* hydroxylated bixbyite In2O3(111), with 3.4 bridging OH per nm², after replacing 3.4 OH per nm² by Cl, reaction OH(surface) + HCl(g) → Cl(surface) + H2O(g), 1.78 nm² cell: r2SCAN+rVV10 (remark: not checked against measurements) integral reaction energy at this coverage, averaged from zero coverage -0.72 eV, avg. reaction energy, initial coverage 2.3 nm⁻², final coverage as stated -0.36 eV
* O-atom loss on electron ionization of gaseous GeO(OH)2 (products: Ge(OH)2⁺ + O + 2 e⁻): CCSD(T)//ωB97X-D3(BJ) (remark: not checked against measurements) 0 K thermochemical threshold energy 13.37 eV
* dissociation of adsorbed CH3OH into CH2OH* and H* on Si-terminated NbSi2(10-12): rev-vdW-DF2 stretched C-H bond length in the TS geometry (bond breaking) 1.72 angstrom, absolute value of the transition-state imaginary frequency, frozen slab 557 1/cm, q_ads(TS), net Bader charge -0.48 e, zero-point vibrational energy correction to the forward reaction barrier -0.17 eV
* reaction Ti(CH3)Cl3(g) + 2 SiCl4(g) + 6 H2(g) → TiSi2(s) + CH4(g) + 11 HCl(g): CCSD(T) with measured sublimation enthalpies and rev-vdW-DF2's formation energy of the solid 298 K reaction enthalpy 6.60 eV
* Al0.75Sc0.25N (wurtzite), Ge content 18.8% of cation sites, compensating cation vacancies 6.25% of cation sites, stress-free, single Al24Sc12Ge9N48 special quasirandom structure, collective polarization reversal through the hexagonal-BN-like intermediate: LDA (remark: the same calculation in r2SCAN+rVV10 missed its lab check; real films switch at far lower fields) Ec,int from the path's maximum slope, forward direction 15.5 MV/cm, intrinsic coercive field for backward switching, from the steepest slope of the energy path 16.2 MV/cm
* InP in F-43m, 30° Shockley partial, Burgers vector 1/6⟨112⟩, line along ⟨110⟩, glide plane (111), core structure: glide set, unreconstructed, dipole array with cores 20 Å apart: r2SCAN (remark: not checked against measurements) pre-logarithmic factor of the dislocation elastic energy 0.104 eV/Å, volume change per unit dislocation length, In/P core average 1.3 Å³/Å
* Si0.5Ge0.5(100) (2×1) reconstruction with one F on each atom of the dimers, etch step (*Ge)(*GeF)(*Si)SiF → the surface without it + SiF2(g) (SiF2 leaving, with its neighbour's F), starting geometry around one Si atom: bonds of 1.59 Å (Si-F), 2.36 Å (Si-Si), 2.39 and 2.47 Å (Si-Ge), in a cell of 1.22 nm²: r2SCAN+rVV10 (remark: not checked against measurements; one random arrangement of the alloy) ΔE of reaction to fully separated products, at the best site located 3.27 eV
* InGaZnO4 (amorphous), Ga atom (bonded to 4 O; 3.32 Å from the defect) at an O vacancy (charge 0; the missing O was bonded to 1 In, 1 Ga and 2 Zn; nearest metals Zn at 1.5 Å, Ga at 2.0 Å, Zn at 2.3 Å, In at 2.9 Å and Ga at 3.3 Å): r2SCAN (remark: not checked against measurements; a learned potential made the glass; with the core hole its sign may differ) initial-state Ga 1s core-level binding energy shift relative to the Ga average in the defect-free film -0.04 eV, initial-state contribution to the Ga 1s binding energy shift, referenced to the same atom with no defect present -0.04 eV
* gaseous RuCl(CO)4, name: tetracarbonylchlororuthenium: r2SCAN-D4//ωB97X-D3(BJ) (remark: not checked against measurements) first vertical ionization energy 8.00 eV, adiabatic IP 7.75 eV, VEA 2.22 eV, AEA 2.89 eV, vertical detachment energy of the anion 3.76 eV
* Ge(111) surface with each topmost Ge atom bonded to one H atom, etch step (*Ge)3GeF + H2O(g) → (*Ge)2GeF(OH) + *GeH (H2O breaking the Ge-Ge back bond), 1.25 nm² surface cell: HSE06-D3(BJ)//r2SCAN+rVV10 with a ωB97M-V cluster correction (remark: not checked against measurements) adsorption energy of the pre-reaction complex (negative if exothermic) -0.30 eV, energy change on forming the product from the separated reactants 0.59 eV
* fluorinated (10-10) facet of wurtzite-phase ZnO carrying 11.9 F per square nanometre, reaction Zn(THF)* + 2 F* → Zn vacancy + ZnF2(THF)(g) at a top Zn atom (originally bonded to 4 F and 1 O), 1.34 nm² surface cell: rev-vdW-DF2//r2SCAN+rVV10 (remark: not checked against measurements; the surface is metastable, as it has a lower form) energy change on desorption of the etch product 2.33 eV
* interstitial F at the Σ5 (310)[001] symmetric tilt grain boundary in fluorite CoSi2, 1.12 solute atoms/nm²: PBEsol (remark: not checked against measurements; a lower structure may exist) minimum E_seg with respect to an equivalent bulk CoSi2 site (negative if bound) -2.51 eV